Calculated properties

We ran SCAN on the (11-20) face of PtNa2C2 [P-3m1] (9.1 Å film) and found that its electron affinity χ is 3.28 eV.